First-principles data

Within vdW-DF-cx, HfZrTiPtS8 (space group P2/m) (remark: doubtful: it includes the strain energy of another functional's geometry) is found to have an energy of mixing from Zr2TiPtS8 and Hf2TiPtS8 in the P2/m structure of 0.320 meV/atom.